Computed values

Ta<sub>2</sub>WSe<sub>4</sub>Te<sub>2</sub> (P3m1, #156), substitutional iodine on the selenium site (site 2 of 4), 1 in 16; DFT (LDA) (remark: doubtful: the cells may differ in a second way, such as a distortion that only some of them made, so their differences needn't come from the stated change); electronic DOS in a window of about ±0.4 eV centered on the Fermi energy: 0.467 states/eV per atom
Fe<sub>13</sub>Ge<sub>3</sub> (Pm-3m, #221); r2SCAN+rVV10; electronic DOS in a window of about ±0.4 eV centered on the Fermi energy: 0.646 states/eV per atom; electron spin polarization in an energy window around E<sub>F</sub>: -43.04 %; largest on-site spin moment: 2.863 μ_B
Ti<sub>2</sub>Ag (I4/mmm, #139), substitutional yttrium on the silver site, 1 in 9; DFT-PBEsol; electronic DOS in a window of about ±0.4 eV centered on the Fermi energy: 0.944 states/eV per atom
Ti<sub>3</sub>AuH<sub>3</sub> (Pm-3n, #223); DFT (r2SCAN); electronic DOS in a window of about ±0.4 eV centered on the Fermi energy: 0.464 states/eV per atom
Rh3CuZn2 (Cmmm); DFT-PBEsol; electronic DOS in a window of about ±0.4 eV centered on the Fermi energy: 1.151 states/eV per atom; Voigt–Reuss–Hill shear modulus: 72.34 GPa; VRH-averaged elastic modulus E: 194.4 GPa; VRH Poisson's ratio: 0.344; polycrystalline longitudinal sound velocity: 5.313 km/s; v<sub>t</sub> (polycrystal): 2.594 km/s
RuPt<sub>4</sub>Cu<sub>2</sub>Al (P4/mmm, #123); SOGGA; electronic DOS in a window of about ±0.4 eV centered on the Fermi energy: 0.967 states/eV per atom
Mg4YPt2 (P42/mnm); DFT-PBEsol; electronic DOS in a window of about ±0.4 eV centered on the Fermi energy: 0.519 states/eV per atom
Ti2Co3Ni (R-3m), Hf substituting for Ti, 1 in 8; HSE12 (remark: doubtful: the cells may be in different spin or electronic states, so their differences needn't come from the stated change); electronic DOS in a window of about ±0.4 eV centered on the Fermi energy: 0.418 states/eV per atom